Si-I, C_Si–C_i, charge 0, D2d symmetry, local vibrational mode: the highest of 3, mainly a stretch of C-C
functional: RPBE at r2SCAN's lattice
remark: the ground state's spin is unsure
harmonic wavenumber (64-site cell, one k-point): 1143 cm-1

amorphous SiO2 surface carrying 4.1 × 10¹⁴ OH/cm², band of the bend of OH bonded to Mo and Si (one mode per cell) at the reacting site before the step O-H* + O-MoCl4* → (O)2MoCl3* + HCl (earlier: MoCl5 binds at O-H and loses Cl as HCl), A_cell = 1.5 nm²
functional: rev-vdW-DF2
remark: such values missed their lab check in r2SCAN+rVV10; one small patch, and a learned potential made the glass
harmonic wavenumber: 1220 cm-1